## alpha-V₂Zn₂O₇
Boltzmann equation in r2SCAN results
r2SCAN BTE coherent share of κ_lat at 300 K: 23.43 %
r2SCAN Boltzmann-transport lattice thermal conductivity anisotropy (highest/lowest direction) at 300 K: 1.34
lowest principal lattice thermal conductivity at 300 K from the phonon Boltzmann equation with r2SCAN force constants: 2.06 W/m·K
average frequency-normalised phonon linewidth at 300 K (Boltzmann transport, r2SCAN): 4.23 %
isotropic average of the lattice thermal conductivity at 300 K at the r2SCAN level: 2.4 W/m·K

## AgScO₂ (silver scandium oxide) (P6₃/mmc, no. 194)
r2SCAN results
total magnetic moment per atom: 0.00 μ_B/atom

## Sc₂InSe (scandium indium selenide) (P6₃/mmc, no. 194)
r2SCAN results
K0: 74 GPa

## Tb2Te3 (Fddd)
an optimally tuned hybrid (PBE-based) results
remark: 4f levels left out
theoretical Eg,dir − Eg,fund (OT hybrid functional): 0.02 eV
short-range HFX fraction αSR (tuned): 38.1 %
WF spread Ω for the orbital used to tune the hybrid: 3.35 Å²